Simulation summary

V_O+NH near the interface of amorphous HfO2 on amorphous InGaZn4O7, 0.6 Å into the a-InGaZn4O7 from interface 1 / r2SCAN (remark: one site in one model; a metastable level in HSE06; the glass itself may hold the carrier; the passivant doesn't stay bonded at the defect; includes a wider rearrangement of the stack; an unsure charge correction; the same calculation in HSE06 missed its lab check) / defect level (+5/+4) above E_V of a-InGaZn4O7 1.14 eV